Computed values

Task: estimate the r²SCAN result for rhombohedral Mg<sub>2</sub>Cd<sub>3</sub>Se<sub>3</sub>Te<sub>2</sub> in R3m (-4.5% biaxial strain parallel to (10-10), zero out-of-plane strain).
Answer: computed lowest direct band-gap energy E<sub>dir</sub> 0.806 eV

Q: What does PET-OMAD-S (machine-learned potential) give for monoclinic Hf<sub>2</sub>O<sub>3</sub> in C2/m (ε_[010] = -1.5%, uniaxial)?
A: The volume is 12.5 Å^3/atom.

Q: What does vdW-DF-cx give for InGa3P4 in P3m1?
A: The computed lowest direct band-gap energy E<sub>dir</sub> is 0.911 eV.

Q: What does PBEsol give for triclinic Mg<sub>2</sub>MnN<sub>3</sub> in P-1 (-3% strain along [001], no Poisson relaxation)?
A: The maximum local spin moment is 0.898 Bohr magnetons, the E(ε) − E(0) is 8.273 meV per atom and the σ (uniaxial, tension positive) is -7.458 GPa.